Calculated properties

According to HSE06, tetragonal Sc3TiAu4 intermetallic in #123 (on the lattice of Sc3TiIr4) has a DOS within ~0.2 eV of EF of 0.605 states/eV per atom.

According to r²SCAN, WAlO4 in Cmmm (+1% biaxial strain in the (001) plane) has a DOS within ~0.2 eV of EF of 0.166 states/eV per atom, a strain energy per atom of 3.295 meV atom⁻¹ and a direction-averaged in-plane stress σip (positive for tension) of 5.213 GPa.

According to GGA-PBEsol, tetragonal LaCo2Ga2B (lanthanum cobalt gallium boride) in #123 (+3.38% shear strain between [100] and [001]) has a DOS within ~0.2 eV of EF of 0.564 states/eV per atom, a spin polarization near the Fermi level of 24.90 %, a highest spin magnetic moment among all atomic sites of 0.646 μ_B, a strain energy per atom of 4.773 meV atom⁻¹ and a tangential stress of 3.078 GPa.

According to r²SCAN+SOC, cubic MgZr3N (magnesium zirconium nitride) in #221 has a DOS within ~0.2 eV of EF of 0.451 states/eV per atom.

According to GGA-PBEsol, cubic La2InGe (lanthanum indium germanide) in #225 has a DOS within ~0.2 eV of EF of 0.834 states/eV per atom, an average Fermi velocity of 4.085 10⁵ m/s, a directionally averaged bare plasma frequency of 4.236 eV and a (ρλ)_avg over directions of 15.62 10⁻¹⁶ Ω m².

According to HSE12s, hexagonal Ti3Cu4Si2 (titanium copper silicide) in #189 has a DOS within ~0.2 eV of EF of 0.374 states/eV per atom.

According to vdW-DF-cx, MgLaCu2Ge2 in P-3m1 (on the lattice of MgLaPd2Ge2) has a DOS within ~0.2 eV of EF of 0.399 states/eV per atom.

According to GGA-PBEsol, Mo4PdSi5 in P4/mmm has a DOS within ~0.2 eV of EF of 0.793 states/eV per atom.

At the LDA level, orthorhombic AlIn2As2N in #44 shows a DOS within ~0.2 eV of EF of 0.082 states/eV per atom.

According to r²SCAN+SOC, hexagonal ordered Ti2Ga0.5Al0.5N in #187 has a DOS within ~0.2 eV of EF of 0.425 states/eV per atom.

At the vdW-DF-cx level, hexagonal Mo3Co2Ni intermetallic in #187 (on the lattice of Mo3Ru2Ni) shows a DOS within ~0.2 eV of EF of 1.115 states/eV per atom, a spin polarization near the Fermi level of -9.14 % and a highest spin magnetic moment among all atomic sites of 0.632 μ_B.

According to r²SCAN, Sc4Al2CN in P-3m1 (on the lattice of Sc4Ga2CN) has a DOS within ~0.2 eV of EF of 0.457 states/eV per atom.

According to LDA, ZrTiPdIn in P4mm has a DOS within ~0.2 eV of EF of 0.992 states/eV per atom.

At the GGA-PBEsol level, hexagonal Au2B (gold boride) in #194 shows a DOS within ~0.2 eV of EF of 0.320 states/eV per atom.

According to mBEEF, tetragonal TiNiAl2 intermetallic in #123 has a DOS within ~0.2 eV of EF of 0.562 states/eV per atom and an average Fermi velocity of 4.213 10⁵ m/s.

According to r²SCAN, orthorhombic Ti3WPd2 intermetallic in #65 has a DOS within ~0.2 eV of EF of 0.907 states/eV per atom.